Computed values

Bi2 In1 Pd4 Sb1 in No. 44
functional: r²SCAN+SOC
remark: doubtful: it includes the strain energy of another functional's geometry
alloy formation enthalpy from the Imm2 parent compounds InPd$_{4}$Sb$_{3}$ and InPd$_{4}$Bi$_{3}$: -1.030 meV/atom